tetragonal ordered CuIn₀.₅Ga₀.₅S₂ [#121], at 3 GPa
functional: TASK
electron effective mass m*: 0.21 m_e

tetragonal InNa₂BS₄ [#82]
functional: WC
electron effective mass m*: 0.34 m_e

monoclinic ordered Cd₂Ge₀.₅Si₀.₅O₄ [#10], +0.8% biaxial strain in the (010) plane
functional: PBEsol
electron effective mass m*: 0.16 m_e

trigonal Ga₂In₄Se₅S [#156], +1.2% uniaxial strain along [1-100]
functional: r2SCAN+D3(BJ)
electron effective mass m*: 0.13 m_e

triclinic C₂₀H₁₉NO₄ [#2]
functional: rVV10
remark: doubtful
electron effective mass m*: 8.59 m_e

tetragonal ordered Ba₀.₅Sr₀.₅ZrO₃ [#123]
functional: PBEsol
electron effective mass m*: 0.49 m_e

trigonal BeNa₂GeSb₂ [#156]
functional: r²SCAN
electron effective mass m*: 0.31 m_e

monoclinic B₂S₂O₉ [#5], at 6 GPa
functional: HSE06+D3
electron effective mass m*: 0.61 m_e

MgCd5S5Se [P3m1]
functional: LDA
electron effective mass m*: 0.10 m_e

orthorhombic calcium magnesium manganese selenide (CaMg₂MnSe₄) [#69]
functional: SCAN+rVV10
electron effective mass m*: 0.29 m_e

Mg4CdZnS6 [P2/m], at 2 GPa
functional: PBEsol
electron effective mass m*: 0.30 m_e

trigonal ordered PbI₁.₅Br₀.₅ [#164], on the lattice of Ba2I3Br
functional: r²SCAN
remark: doubtful: two programs disagree under PBEsol
electron effective mass m*: 0.64 m_e